## GeSiC (space group P3m1), at 6 GPa
r2SCAN meta-GGA results
a: 3.286 angstrom
cell parameter along the c axis: 8.607 angstrom
crystallographic density Dx: 4.651 g/cm^3
average nearest-neighbour interatomic distance: 1.941 angstrom
shortest Si nearest-neighbour distance: 1.879 angstrom
d_max from Si to its first coordination shell: 1.974 angstrom

## Si7C (space group I-42m), at 5 gigapascals
r2SCAN meta-GGA results
a: 5.106 angstrom
cell parameter along the c axis: 10.11 angstrom
crystallographic density Dx: 2.629 g/cm^3
average nearest-neighbour interatomic distance: 2.068 angstrom
shortest Si nearest-neighbour distance: 1.920 angstrom
d_max from Si to its first coordination shell: 2.365 angstrom

## Sr2Ag2AsPO8 (space group Amm2)
r2SCAN meta-GGA results
a: 7.177 angstrom
unit cell dimension b: 5.983 angstrom
cell parameter along the c axis: 9.539 angstrom
crystallographic density Dx: 5.066 g/cm^3
average nearest-neighbour interatomic distance: 1.843 angstrom
average distance between Ag and its 2 nearest neighbours: 2.344 angstrom

## Hg2ZnSeTe2 (space group Imm2), uniaxial strain ∥ [100]: -1.2%
r2SCAN meta-GGA results
a: 4.361 angstrom
unit cell dimension b: 4.451 angstrom
cell parameter along the c axis: 19.06 angstrom
crystallographic density Dx: 7.188 g/cm^3
average nearest-neighbour interatomic distance: 2.671 angstrom
shortest Se nearest-neighbour distance: 2.522 angstrom

## ZrTi2SnS8 (space group P2/m)
r²SCAN+D3(BJ) results
a: 6.146 angstrom
unit cell dimension b: 3.545 angstrom
cell parameter along the c axis: 11.63 angstrom
crystallographic density Dx: 3.684 g/cm^3
average nearest-neighbour interatomic distance: 2.490 angstrom
conventional-cell β: 90.75 degrees

## CaCuF6 (space group R-3), +1.6% isotropic strain within the (0001) plane
r2SCAN meta-GGA results
remark: doubtful: two programs disagree under PBEsol
a: 5.096 angstrom

## strontium pyrovanadate (space group C2/m)
r2SCAN meta-GGA results
a: 7.605 angstrom
unit cell dimension b: 9.711 angstrom
cell parameter along the c axis: 4.994 angstrom
crystallographic density Dx: 3.573 g/cm^3
average nearest-neighbour interatomic distance: 1.843 angstrom
conventional-cell β: 101.3 degrees

## B1 silver chloride, uniaxial strain ∥ [111]: +0.8%
r2SCAN meta-GGA results
a: 5.547 angstrom
crystallographic density Dx: 5.579 g/cm^3
average nearest-neighbour interatomic distance: 2.773 angstrom
shortest Cl nearest-neighbour distance: 2.773 angstrom
d_max from Cl to its first coordination shell: 2.773 angstrom
average lateral strain: -0.357 %
observed: unstrained AgCl (cerargyrite, Fm-3m): density = 5.56 g/cm³ (given as specific gravity); unstrained AgCl (rock salt, Fm-3m): a = 5.558 Å

## La2InCd (space group P4/mmm)
r2SCAN meta-GGA results
a: 3.912 angstrom
cell parameter along the c axis: 8.053 angstrom
crystallographic density Dx: 6.805 g/cm^3
average nearest-neighbour interatomic distance: 3.421 angstrom

## Hf2TiSe3S3 (space group P1), at 1.5 gigapascals
r²SCAN+D3(BJ) results
a: 6.223 angstrom
unit cell dimension b: 6.231 angstrom
cell parameter along the c axis: 6.848 angstrom
crystallographic density Dx: 6.224 g/cm^3
average nearest-neighbour interatomic distance: 2.499 angstrom
shortest Se nearest-neighbour distance: 2.562 angstrom

## NaLiZnGeSe4 (space group Pc)
r2SCAN meta-GGA results
a: 6.715 angstrom
unit cell dimension b: 7.053 angstrom
cell parameter along the c axis: 10.92 angstrom
crystallographic density Dx: 3.929 g/cm^3
average nearest-neighbour interatomic distance: 2.449 angstrom
conventional-cell β: 127.7 degrees

## ordered Zn0.25Cd0.75S0.25Se0.5Te0.25 (space group Cm)
HSE06 hybrid DFT results
a: 14.26 angstrom
unit cell dimension b: 4.270 angstrom
cell parameter along the c axis: 7.457 angstrom
crystallographic density Dx: 5.356 g/cm^3
average nearest-neighbour interatomic distance: 2.555 angstrom
conventional-cell β: 100.4 degrees